Computed values

We ran PBEsol on monoclinic CuPd3Au2Sn8 [Pm, monoclinic] and found that its mean density of states in a window of roughly ±0.4 eV centred on E_F is 0.356 states/eV per atom.
We ran PBEsol on tetragonal MnPt9Au2 [P4/mmm, tetragonal] and found that its mean density of states in a window of roughly ±0.4 eV centred on E_F is 0.979 states/eV per atom, its spin polarization near E_F is 8.23 % and its highest spin magnetic moment among all atomic sites is 3.662 μB.